transition-state theory on rev-vdW-DF2//r²SCAN+rVV10 (no better than guessing on published processes) predicts that the initial uptake of HfCl4 after the inhibitor (dimethylamino)trimethylsilane (100 Pa; a full layer wherever it stays) on clean tungsten (110) versus OH-terminated amorphous SiO2 (4.1 OH/nm²) (precursor supplied at 10 Pa) (remark: this method missed its lab check on sticking probabilities; first steps on ideal surfaces, not a film's selectivity; one patch of a glass that a learned potential made; the slab has a lower form; this approach missed its lab check on selectivity; uptake on SiO2 may be too high; uptake on W(110) is rough) has a log10 of the uptake rate on W(110) over that on SiO2 (150 °C) of 8.9 and a log10 of the uptake rate on W(110) over that on SiO2 (250 °C) of 7.3.